At the r2SCAN level, a (010)-oriented Ga3Sb2P surface in Imm2 (12.5 Å thick layer) shows a mean nearest-neighbour distance of 2.458 Å, a film thickness measured between the outermost atomic centers of 10.91 Å and a minimum distance between any two atoms of 2.334 Å.

At the PW91 level, a thin film exposing the (0001) face of Si3N4 (~7 Å thick, outermost N replaced by P) shows a VBM depth below vacuum of 5.8 eV.